Calculated properties

The neutral O_i defect in B2 TiRu in Pm-3m, No. 221 (32-atom cell) was studied in PBE, where its density of states within about 0.4 eV of the Fermi level equals 0.344 states/eV per atom.
Within LDA, the Li_Au defect in AuCu3Sn4 in C2/m, No. 12 (1 in 4) is found to have a density of states within about 0.4 eV of the Fermi level of 0.342 states/eV per atom.
Within PBE, a neutral Hf vacancy (site 2 of 2) in Hf3TaNb2C6 in P-3m1 (36-atom cell) is found to have a density of states within about 0.4 eV of the Fermi level of 0.258 states/eV per atom.
1T-titanium disulphide (under +1.5% of biaxial strain in the (0001) plane) was studied in r2SCAN+rVV10 (remark: doubtful), where its density of states within about 0.4 eV of the Fermi level equals 0.141 states/eV per atom.
The Cr_Fe defect in Fe2Co4InAl in R-3m, No. 166 (25% Cr) was studied in r2SCAN (remark: doubtful: the average over energy may be far from the value at the Fermi level itself, and can even change the other way), where its density of states within about 0.4 eV of the Fermi level equals 0.488 states/eV per atom and its spin polarisation near the Fermi level equals 5.82 %.
Within PBE, the Ge_As defect in trisilver arsenate in P-43n, No. 218 (1 in 4) (remark: doubtful) is found to have a density of states within about 0.4 eV of the Fermi level of 0.221 states/eV per atom.
Within PBEsol, the neutral v_V defect in NbVC2 in R-3m, No. 166 (28-atom cell) is found to have a density of states within about 0.4 eV of the Fermi level of 0.389 states/eV per atom.
The As_N defect (site 2 of 4) in Hf3Nb5N8 in Pmm2, No. 25 (1 in 16) was studied in r2SCAN, where its density of states within about 0.4 eV of the Fermi level equals 0.302 states/eV per atom.
TiZrN2 in P4/mmm, No. 123 was studied in PBEsol, where its density of states within about 0.4 eV of the Fermi level equals 0.420 states/eV per atom.
Within PBE, the Bi_Si defect (next to 2 Si, 4 Ti and 3 Zr) in ZrTiSi2 in Pmn2_1, No. 31 (1 in 16) is found to have a density of states within about 0.4 eV of the Fermi level of 0.407 states/eV per atom.
Within PBEsol, Co2HfSi2 in I4/mmm, No. 139 is found to have a density of states within about 0.4 eV of the Fermi level of 0.547 states/eV per atom.
Within PBEsol, Re18SeN5 in P1 (close pair) is found to have a density of states within about 0.4 eV of the Fermi level of 0.440 states/eV per atom.
Within PBEsol, the neutral Nb_i defect in columbium in I4/mmm, No. 139 (under +1.5% of biaxial strain in the (001) plane, 32-atom cell) is found to have a density of states within about 0.4 eV of the Fermi level of 1.085 states/eV per atom.
HfC in I4/mmm (under +0.5% of biaxial strain in the (001) plane) was studied in PBEsol (remark: doubtful), where its density of states within about 0.4 eV of the Fermi level equals 0.142 states/eV per atom.
Within r2SCAN, HfZrTi2N4 in I-4m2, No. 119 is found to have a density of states within about 0.4 eV of the Fermi level of 0.388 states/eV per atom.
Within LDA, CdSn2CuO4 in P4mm, No. 99 is found to have a density of states within about 0.4 eV of the Fermi level of 0.229 states/eV per atom.